DFT results

When HfZr2TiO8 (C222) is calculated with revTPSS, the me* is 0.85 m_0.